Computed values

formula; space group; theory; phonon cutoff frequency from r2SCAN [cm-1]; lowest wavenumber of the cell-doubling phonons calculated with r2SCAN (negative if imaginary) [cm-1]; upper-to-lower edge frequency ratio of the lowest phonon band gap (r2SCAN, 1 if no gap); harmonic vibrational heat capacity per unit volume at 298 K calculated with r2SCAN [MJ/(m³·K)]
bixbyite In2O3; Ia-3; r²SCAN, harmonic; 623; 65; 1.12; 2.51